LDA run on wurtzite-structure GaN containing 25 at.% beryllium and 25 at.% tin relative to total cations, stress-free, one quasi-random Ga24Be12Sn12N48 cell (remark: not checked against measurements) finished: lattice parameter a = 3.149 Å, c = 5.102 Å
HSE06 on r2SCAN geometries run on amorphous In-Ga mixed oxide with a molar In-to-Ga ratio of 1:5, Ga atom (neighbours O at 1.84, 1.86 and 1.90 Å; nearest metal Ga at 2.91 Å; 1.82 Å from the defect) with the most spin in its sphere at an O vacancy (charge +1; the missing O was bonded to 3 Ga; nearest metals Ga at 1.8 Å, Ga at 1.8 Å, Ga at 2.0 Å, Ga at 3.3 Å and Ga at 3.5 Å) (remark: not checked against measurements; a learned potential made the glass; this method's Ga and In couplings were 30 to 70% too small in two measured radicals; the isotropic part lacks core polarization; this form is never the stable one in HSE06) finished: isotropic average Tr(A)/3 of the ⁶⁹Ga hyperfine tensor = 2217 MHz, ⁶⁹Ga hyperfine tensor principal component with the smallest absolute value = 2142 MHz, intermediate-magnitude principal component of the gallium-69 hyperfine interaction = 2146 MHz, principal ⁶⁹Ga hyperfine coupling constant of largest magnitude = 2364 MHz
transition-state theory on r2SCAN+rVV10 run on (101)-oriented α-cristobalite SiO₂ with 4.9 single surface silanol groups per square nanometer, etch step (*O)3Ge(OH) + HCl(g) → (*O)3GeCl + H2O(g) (HCl replacing OH; Ge in place of the reacting Si atom), 1.63 nm² cell (remark: this method missed its lab check on barriers) finished: common logarithm of the rate in s⁻¹ per empty site for crossing the barrier from the gas at 1 Torr and 25 °C = -0.9, common logarithm of the rate in s⁻¹ per empty site for crossing the barrier from the gas at 1 Torr and 250 °C = 0.4, common logarithm of the rate in s⁻¹ per empty site for crossing the barrier from the gas at 1 Torr and 600 °C = 1.1, log10 of the rate constant in s⁻¹ for reaction from the adsorbed state at 25 °C = 3.0, log10 of the rate constant in s⁻¹ for reaction from the adsorbed state at 250 °C = 6.9, log10 of the rate constant in s⁻¹ for reaction from the adsorbed state at 600 °C = 8.9
HSE06 ΔSCF on r2SCAN geometries run on amorphous mixed oxide of indium, gallium and zinc in the atomic proportions 4:2:3, O atom (neighbours Ga at 1.83 Å (which has 4 O), In at 2.11 Å (5 O), In at 2.14 Å (5 O)), defect-free, quenched sample 2 (remark: not checked against measurements; a learned potential made the glass) finished: ΔBE(O 1s) relative to the O mean in the defect-free film = -0.27 eV
PBEsol ΔSCF on r2SCAN+rVV10 geometries run on bare β-Si₃N₄ (0001) surface, C atom (in C9H24HfN3; bonded to 3 H, N and Hf) of the adsorbed product of the step Hf(NEtMe)4 → Hf(NEtMe)3* + NEtMe*, coverage 0.67 per nm² (remark: its lab check passed, but had no case like this; the surface is metastable, as it has a lower form; the product may have lower forms) finished: carbon 1s ionisation energy referred to the adsorbate-free surface's vacuum level after calibration against a single measured line = 292.56 eV
r2SCAN run on amorphous In-Ga-Zn oxide (In:Ga:Zn = 1:3:6), Zn atom (bonded to 4 O; 2.46 Å from the defect) at interstitial H (charge -1; as a hydroxyl; nearest metals Ga at 2.4 Å, Zn at 2.5 Å, Zn at 2.6 Å, Zn at 2.7 Å and Ga at 2.9 Å) (remark: not checked against measurements; a learned potential made the glass; metals trap two of the electrons, and in HSE06 such forms are almost never as stable as charge +1; includes a lasting rearrangement of the glass; without the cell's charged background, about 0.2 eV higher per unit of positive charge; with the core hole its sign may differ) finished: Zn 1s BE shift (initial state only) vs. mean Zn BE of the defect-free film = 0.02 eV, defect-induced initial-state shift in the Zn 1s binding energy of the same atom = -0.02 eV
PBE0-D3(BJ)/SMD//B3LYP-D4 run on aqueous cleavage of the Si-O bond of SiH(SiH3)2-OH (a cluster model of silicon) by HF with H3O⁺, 3 further explicit waters, etchant at 1 mol/L, its parts already together, associative path (remark: this method missed its lab check; the change with temperature is unreliable) finished: log10(k_Eyring/s⁻¹) per bond at 80 °C with 1 mol/L pre-associated etchant = 4.5
HSE06 ΔSCF on r2SCAN+rVV10 geometries run on bare Si(100), with buckled dimers (p(2×2)), Al atom (in C2H6Al; bonded to 2 C, and to 2 Si of the surface) of reacted AlMe3 (split into C2H6Al (on Si) and CH3 (on Si)), coverage 0.85 per nm² (remark: its lab check passed, but had no case like this; its calibration, in a metal, may not carry over; other products may be lower) finished: aluminum 2p3/2 ionisation energy referred to the adsorbate-free surface's vacuum level after calibration against a single measured line = 77.23 eV
PBEsol run on lutetium-doped wurtzite AlN (4.17% of cation sites), stress-free, one quasi-random Al46Lu2N48 cell (remark: the same calculation in r2SCAN+rVV10 missed its lab check) finished: electronic dielectric constant in the basal plane = 4.67, optical dielectric constant along the c-axis = 4.90
ωB97M-V//ωB97X-D3(BJ) run on reaction SiHClBr₂(g) → SiHClBr(g) + Br(g) (remark: not checked against measurements) finished: ΔE_diss(0 K) = 3.91 eV
r2SCAN+rVV10 run on AsH₃ adsorbate on hydroxylated hexagonal wurtzite ZnO(101̄0) with surface densities of 3.0 nm⁻² terminal OH, 3.0 nm⁻² bridging OH and 3.0 nm⁻² H₂O, coverage 0.75 per nm², intact finished: surface preparation energy (distortion to the adsorption geometry) = 0.01 eV, adsorbate distortion energy = 0.00 eV, interaction term of the adsorption energy, with adsorbate and surface in their deformed geometries = -0.35 eV, nonlocal dispersion component of E_ads = -0.18 eV, adsorption-induced change in zero-point energy = 0.04 eV, highest adsorbate harmonic frequency = 2220 cm⁻¹
transition-state theory on rev-vdW-DF2//r2SCAN+rVV10 run on amorphous WO₃ surface bearing 4.1 OH groups per square nanometer, a model of the native oxide on W metal, MoO2Cl2 adsorbed, 1.46 nm² cell, gas at 10 Pa (remark: not checked against measurements; one patch of a glass that a learned potential made) finished: log10 of the equilibrium fractional coverage by the intact molecule at 250 °C, ignoring reactions = -8.6